Computed values

HSE06 run on Cu3Mg2SbO6 (R-3c) finished: calculated least direct gap = 2.50 eV